First-principles data

* Ra3WN4 (space group Pbca): r2SCAN meta-GGA ρ 8.17 g/cm3, signed distance to the hull of all other phases (positive above) -175 meV atom⁻¹, cohesion energy 4.92 eV/atom
* Li2Si2O5 (space group Ccc2), ISPIN = 1: r2SCAN meta-GGA ρ 2.46 g/cm3, cohesion energy 5.80 eV/atom; vs experiment: Li2Si2O5 (orthorhombic, Ccc2): density = 2.454 g/cm³
* Fe4Al3Si (space group Im-3m), ISPIN = 1: r2SCAN meta-GGA atomic volume 11.1 Å^3/atom
* Al2TeSe (space group P-6m2): r2SCAN+rVV10 formation energy from the elements -0.59 eV/atom